RPBE//rev-vdW-DF2 gives dissociation of adsorbed Si2Cl6 into 2 adsorbed SiCl3 on the Ni/Si-terminated NiSi(111) surface (remark: not checked against measurements) a reaction energy (each species adsorbed separately) of -1.47 eV.